Computed values

When the reaction CH3CH2I* → CH2CH2I* + H* on Ir(111) precovered with 1.9 (Cp) per nm² (1.61 nm² cell) is calculated with rev-vdW-DF2 (remark: the layer has a lower arrangement that the search missed; further bonds break past the saddle), the C-H bond length in the transition state (breaking bond) is 1.21 Å, the imaginary frequency of the transition state (magnitude, rigid slab) is 107 1/cm, the total net Bader charge of the adsorbed species in the TS geometry is 0.08 e and the zero-point energy correction to the forward activation energy is -0.13 eV.
When the reaction Rh(EtCp)(chd)* → Rh(cyclo[CH2CHCHCHCHCH])(EtCp)* + H* on Rh(111) precovered with 5.7 NH per nm² (1.57 nm² cell, chd: 1,3-cyclohexadiene) is calculated with rev-vdW-DF2, the C-H bond length in the transition state (breaking bond) is 1.76 Å, the imaginary frequency of the transition state (magnitude, rigid slab) is 661 1/cm, the total net Bader charge of the adsorbed species in the TS geometry is 0.19 e and the zero-point energy correction to the forward activation energy is -0.19 eV.
When the reaction Ru(CH2CHCH2)2(cod)* → Ru(CH2CHCH2)(CH2CCH2)(cod)* + H* on Ru(0001) precovered with 7.5 NH per nm² (1.59 nm² cell, cod: 1,5-cyclooctadiene) is calculated with rev-vdW-DF2 (remark: the layer has a lower arrangement that the search missed), the C-H bond length in the transition state (breaking bond) is 1.63 Å, the imaginary frequency of the transition state (magnitude, rigid slab) is 809 1/cm, the total net Bader charge of the adsorbed species in the TS geometry is -0.45 e and the zero-point energy correction to the forward activation energy is -0.24 eV.